Simulation summary

LDA predicts that BrF3 [Cmc2_1] (remark: doubtful: it relaxed to a cell whose proportions differ from the given one's by over 8%) has a m_h* (harmonic average over directions) of 1.400 mₑ.
LDA gives sinoite (Si2N2O) (+3% biaxial strain in the (001) plane, other dimensions held) an energy difference ΔE with respect to the unstrained lattice of 25.55 meV per atom and a mean biaxial stress (tension positive) of 11.65 GPa.
LDA predicts that TiMoN2 [P6_3/mmc] (+1% biaxial strain in the (0001) plane) has a mean atomic volume of 9.6 Å3/atom.
PBEsol gives Cs4GaVAs4 [I222] (-1.2% biaxial strain in the (010) plane) a mean atomic volume of 34.4 Å3/atom.
PBE gives YSc2AlN4 [P4/mmm] (remark: doubtful: the gap is so narrow that the bands may be inverted) a m_h* (harmonic average over directions) of 0.351 mₑ.
PBE gives ordered Ge0.25Si0.75O2 [P-4m2] (at 6 GPa) a calculated minimum direct band gap of 5.038 eV.
r2SCAN+D3(BJ) gives Na3V6N11 [P4bm] (+2.4% biaxial strain in the (100) plane) an average electron effective mass of 1.73 mₑ.
LDA gives Na2FeO3 [Cmc2_1] (remark: doubtful: the gap is so narrow that the bands may be crossed or inverted) a calculated VBM–CBM gap of 0.12 eV.